At the rev-vdW-DF2//r2SCAN+rVV10 level, the reaction MoOF4 → MoOF4* (between the inhibitors) at a full inhibitor layer of butanethiol (bound by BuSH → C4H9S* + ½ H2; 6.1 per nm²), less one molecule per cell, on bare W(110) (1.48 nm² cell) (remark: not checked against measurements; the reference layer relaxed to a lower form) shows a ΔE_rxn (separated reactants → adsorbed products) of -2.34 eV.

At the transition-state theory on optB88-vdW//r2SCAN+rVV10 level, the reaction Ru(tmm)(CO)3 → Ru(tmm)(CO)2* + CO* (Ru(tmm)(CO)3 = tricarbonyl(trimethylenemethane)ruthenium) at a full inhibitor layer of 1-hexene (bound by BuCHCH2 → C6H11* + ½ H2; 2.7 per nm²) on Cu(111) (clean surface) (supercell area 1.48 nm², p_gas = 10 Pa) (remark: not checked against measurements; from a constrained structure, not a true saddle; the inhibitors move aside, over an unknown barrier; the product can fall back, so it assumes a further step that takes 1 s; the top may be a constrained point on the way into the layer; with estimated vibrations) shows a common logarithm of the net per-site reaction rate in s⁻¹ at 150 °C, competition from other reactions ignored of -11.4, a common logarithm of the net per-site reaction rate in s⁻¹ at 250 °C, competition from other reactions ignored of -11.8 and a common logarithm of the net per-site reaction rate in s⁻¹ at 350 °C, competition from other reactions ignored of -12.0.

According to r2SCAN+rVV10, the reaction F* + HfCl4 → Cl* + HfFCl3 at a full inhibitor layer of aniline (bound by aniline → aniline*; 3.3 per nm²), less one molecule per cell, on F-terminated amorphous HfO2 (6.7 F nm⁻²) (simulation cell cross-section 1.19 nm²) (remark: not checked against measurements; one patch of a glass that a learned potential made; the slab has a lower form) has a saddle-point energy relative to the isolated reactants of -1.36 eV, an activation barrier from the adsorbed state of 0.01 eV, a change in transition-state energy on inhibition, inhibited minus uninhibited, most favourable site on each surface of -0.23 eV, a ΔE_rxn (separated reactants → adsorbed products) of -2.31 eV and a ΔE_rxn (separated reactants → separated products) of -0.11 eV.

According to transition-state theory on r2SCAN+rVV10, dicobalt hexacarbonyl tert-butylacetylene adsorbed on methylated amorphous SiO2 with 2.8 Si-CH3/nm² and 1.4 OH/nm² (model of SiOCH) (supercell area 1.45 nm², p_gas = 10 Pa) (remark: not checked against measurements; one patch of a glass that a learned potential made; the slab may have a lower form) has a log10 of the fractional coverage of physisorbed or chemisorbed intact molecules in equilibrium with the gas at 250 °C, not counting reactions of -8.2.